Calculated properties

## CoNi2PdSi4 (Pm)
r²SCAN results
density of states within about 0.4 eV of the Fermi level: 0.267 states/eV per atom

## F2Mo3N16Sc15 (P-1), dopants close together
PBEsol results
density of states within about 0.4 eV of the Fermi level: 0.294 states/eV per atom
interaction energy of the pair (negative for attraction): 0.583 eV